VZn₂AcN₄ (I4̄2m, #121), neutral vanadium on the actinium site, 32-atom simulation cell by r2SCAN meta-GGA => average displacement of first-nearest-neighbor atoms away from the defect site -0.260 Å, largest displacement magnitude among host-lattice atoms 0.991 Å
NiGa₇Co₈ (Fd3̄m, #227), well-separated dopants by DFT (PBEsol) => mean density of states in a window of roughly ±0.4 eV centred on EF 0.681 states/eV per atom, near-EF spin polarization -1.60 %, net spin magnetisation per cell 1.687 Bohr magnetons, max. atomic spin moment ms 0.266 Bohr magnetons
ZnIrLa (Pnma, #62), (100) surface plane, slab thickness = 10.6 Å by r2SCAN meta-GGA => surface energy γ 1.52 J/m^2
CsLiCdO2 (P-1), (010) surface, 11.2 Å film by DFT (PBEsol) => electron affinity χ 2.38 eV
pyrochlore calcium pyroantimonate, phosphorus at the antimony position, site fraction 1/8 by r2SCAN meta-GGA (remark: doubtful) => substitution energy E_sub -0.13 eV
Sc₇Y (Fm3̄m, #225), zirconium at the yttrium position, site fraction 1/4 by r2SCAN+SOC => substitution energy E_sub -0.27 eV
BiSeO (I4/mmm), P substituting for Se, 1 in 10 by DFT (PBEsol) (remark: doubtful: the moment doesn't fit the electron count, so bands are partly filled on this k-mesh) => calculated ε(lowest unoccupied) − ε(highest occupied) 0.000 eV
Rh₇Ti (Fm3̄m, #225), neutral rhodium on the titanium site, Ti-rich environment, 32 atoms per supercell by DFT (PBEsol) (remark: doubtful) => formation enthalpy 3.26 eV